First-principles data

[DFT-r2SCAN] CaSnN2(10-14) (R-3m, no. 166): surface energy σ = 0.91 J m-2
[DFT-r2SCAN] Ni3Pd (P6_3/mmc, no. 194): average volume per atom = 11.8 Å3/atom
[GW (G0W0 from r²SCAN)] ScInF6 (R-3, no. 148): theoretical bandgap = 10.52 eV
[DFT-r2SCAN] Sc2MnNi2Ga (P-3m1, no. 164) (remark: the magnetic order is undecided): magnetic moment per atom = 0.00 μ_B/atom
[r²SCAN+rVV10] PtIn2GeS5 (P3_2, no. 145): magnetic moment per atom = 0.00 μ_B/atom
[r²SCAN+DMFT at 600 K with a fixed double counting] ZrFe (Cmcm), double counting: fixed, bands: r2scan, kelvin: 600: smaller of the magnetic-ion shares of the valence and conduction band edge states in DMFT, taken as 0 when no gap exists or a wide band sets it = 0.00 %
[r²SCAN+rVV10] YBi2SbTe6 (P4/mmm, no. 123): average volume per atom = 36.3 Å3/atom
[r²SCAN+U] Ru2VO4F2 (Pnnm): ρ_calc = 5.94 g/cm³, E_hull (compound itself excluded from the hull) = 79 meV atom⁻¹, N(E_F) = 0.29 per eV per atom
[DFT-r2SCAN] TaFe7C(010) (Cmmm, no. 65): surface energy σ = 2.18 J m-2
[DFT-r2SCAN] Cu5MgO8 (P2_1/c, no. 14): B_0 = 112 GPa
[DFT-r2SCAN] SrRh5Ge3 (P6_3/m, no. 176), NM calculation: ρ_calc = 9.31 g/cm³, crystal binding energy relative to isolated atoms = 5.17 eV/atom, N(E_F) = 0.465 per eV per atom
[r²SCAN+rVV10] MoSiO5 (P2_1, no. 4): theoretical direct gap E_g^dir = 2.61 eV
[HSE06, with r²SCAN's spin-orbit correction and a shift set by hand] ordered Cd0.25Zn0.75SiAs2 (P-4, no. 81), light: 638, lifetime: 1, gap: HSE06, bands: semilocal, shift: 0.16 (remark: with an input set by hand): theoretical absorber band gap in the cell = 1.89 eV
[DFT-r2SCAN] ZrB8 (P-1, no. 2): E_f = -0.26 eV/atom
[r²SCAN+rVV10] BiAl2Se5 (C2/m, no. 12): ρ_calc = 5.16 g/cm³, E_hull (compound itself excluded from the hull) = 128 meV atom⁻¹, crystal binding energy relative to isolated atoms = 3.57 eV/atom
[r²SCAN+rVV10] MgHgSeS (R3m): ρ_calc = 5.44 g/cm³, E_hull (compound itself excluded from the hull) = 99 meV atom⁻¹, crystal binding energy relative to isolated atoms = 2.96 eV/atom
[DFT-r2SCAN] AlCO2N (C2/c, no. 15): B_0 = 191 GPa
[DFT-r2SCAN] PmScSiO5 (C2/c, no. 15): E_f = -3.54 eV/atom
[PBEsol+DMFT at 600 K with a fixed double counting] YSc2Fe4Ni2Si6 (I4/mmm), double counting: fixed, bands: pbesol, kelvin: 600: smaller of the magnetic-ion shares of the valence and conduction band edge states in DMFT, taken as 0 when no gap exists or a wide band sets it = 0.00 %
[DFT-r2SCAN] Bi2FeO5(10-1) (P1, no. 1) (remark: perhaps lowered by a distortion): surface energy σ = 0.40 J m-2
[r²SCAN+rVV10] Bi2SbSe5 (C2/m, no. 12): average volume per atom = 28.8 Å3/atom
[DFT-r2SCAN] Pt2NiIn (P4/mmm) (remark: the magnetic order is undecided): magnetic moment per atom = 0.00 μ_B/atom
[DFT-r2SCAN] Ba(IO3)2 (barium iodate) (P-3, no. 147): magnetic moment per atom = 0.00 μ_B/atom
[DFT-r2SCAN] ZrAu2Al2 (F-43m, no. 216), NM calculation: E_f = -0.55 eV/atom